Computed values

HSE06 gives a pair made of iron replacing gallium and lithium replacing gallium in β-gallia (charge -2, spin 5/2, on the Ga site with 6 O at a mean 2.00 Å and the Ga site with 6 O at a mean 2.00 Å, about C1 symmetry, nucleus: Ga with 4 O at 1.79 to 1.88 Å, 3.23 Å from the atom with the most spin) a ⁶⁹Ga nuclear quadrupole coupling eQV_zz/h of -23.3 MHz, an asymmetry parameter η of 0.58, a site spin magnetisation (Voronoi-cell integration) of 0.012 electrons, an atomic s spin population ρs (PAW sphere) of 0.004 electrons, a PAW-sphere p spin population of the atom of 0.007 electrons and a d contribution to the site's PAW-sphere spin magnetisation of 0.004 electrons.
harmonic transition-state theory on RPBE//rev-vdW-DF2 predicts that the reaction SiH3SiH2SiH2* → SiH2SiH2* + SiH3* on Ni/Si-terminated NiSi(010) (axes b < a < c) (remark: a pose with a barely broken bond is lower) has a log10 of the reverse reaction rate per site in s⁻¹ at unit coverages and 300 °C of 4.7.
ωB97M-V/SMD//B3LYP-D4 gives the formation of CH3(NH2) and SiF3(OH) from SiF3(NHCH3) and H2O in aqueous solution (undissociated molecules at 1 mol/L in pure water, no explicit solvent) (remark: checked against only a few measurements) a ΔG_rxn at 25 °C of -38.4 kJ/mol and an electronic energy change of the reaction of -28.3 kJ/mol.
harmonic transition-state theory on r2SCAN+rVV10//rev-vdW-DF2 predicts that the reaction CH3CH2OH* → CH3CH2O* + H* on Ir(111) precovered with 1.9 (EtCp) per nm² (1.61 nm² cell) (remark: the same calculation in rev-vdW-DF2 missed its lab check on clean surfaces' barriers; any barrier to entering the layer is left out) has a log10 of the reactive sticking coefficient at 300 °C, neglecting site blocking by the layer of -2.4.
rev-vdW-DF2 predicts that the reaction TiF4* → TiF3* + F* on Al-terminated Al3Ti(110) precovered with 17.1 H per nm² (1.4 nm² cell) (remark: this method missed its lab check on clean surfaces' barriers; the layer rearranges into a higher form than its reference, and a lower one may exist; the search may have missed a lower arrangement of the layer) has an activation barrier relative to the adsorbed reactant of 0.41 eV and a transition-state energy referenced to the vapour-phase reactant of -0.59 eV.
r2SCAN ΔSCF on r2SCAN+rVV10 geometries gives a Br atom (no bond to the surface; accepting 3 H bonds from O) of reacted HBr (split into Br (with no bond to the surface) and H (on O)) on hydroxylated MgO(111) (13.1 bridging OH/nm²) (coverage 1.09 per nm²) (remark: not checked against measurements; other products may be lower) an EB(Br 3d5/2) − EB(Br 3d5/2, Br bonded to H in HBr gas) of -6.59 eV, an initial-state component of the Br 3d5/2 binding energy shift with respect to Br bound to H in gaseous HBr of -4.72 eV and an electronic relaxation part of the bromine 3d5/2 XPS shift, referenced to Br attached to H in HBr vapour of -1.87 eV.
PBE0-D3(BJ) on r2SCAN+rVV10 geometries predicts that the reaction Ge-Se + HCl → Ge-Cl + H-Se of one molecule with one Ge-Se bond in a-GeSe (at one 2.4 Å bond picked as typical, with the attacked Ge bonded to 2 Se and 2 Ge, and the leaving Se to 2 Ge at an angle of 96° to the bond) (remark: a learned potential made the glass) has a calculated electronic gap of the cell at k = 0 before the gas molecule enters of 1.97 eV and a calculated band gap Eg of the simulation cell (Γ point, pre-reactive complex) of 1.95 eV.
r2SCAN+rVV10 gives a neutral Se atom on As's site in adsorbate-free GaAs(111)A in its (2×2) phase (1.66 nm² cell) a Bader charge of the Se atom (in the second atomic layer (a threefold site)) of -0.73 e, an atoms-in-molecules charge of Se, fourth atomic layer of -0.80 e and a Bader charge of Se in the sixth atomic layer of -0.81 e.